Calculated properties

Ti₃Co₅ in P4/mmm | PBEsol (remark: without LO-TO splitting) | ω_max(Γ) 301 cm^-1